Calculated properties

Calculations on the initial uptake of tricarbonyl(trimethylenemethane)ruthenium after the inhibitor 3-hexyne (100 Pa; a full layer wherever it stays) on bare cobalt(0001) versus amorphous SiO2, OH coverage 4.1 nm⁻² (precursor partial pressure 10 Pa) with transition-state theory on optB88-vdW//r2SCAN+rVV10 (no better than guessing on published processes) (remark: r2SCAN+rVV10 missed its lab check on sticking probabilities; first steps on ideal surfaces, not a film's selectivity; one patch of a glass that a learned potential made; the limits are for a further step that takes 1 s or no time; the reference surface relaxed to a lower form; the slab has a lower form; this approach missed its lab check on selectivity; uptake on Co(0001) is rough) yield a lower bound on log10 of the ratio of uptake rates, Co(0001) to SiO2, at 250 °C of -19.2, a lower bound on log10 of the ratio of uptake rates, Co(0001) to SiO2, at 350 °C of -16.2, an upper limit of log10 of the uptake rate on Co(0001) over that on SiO2 at 250 °C of -16.9 and an upper limit of log10 of the uptake rate on Co(0001) over that on SiO2 at 350 °C of -12.3.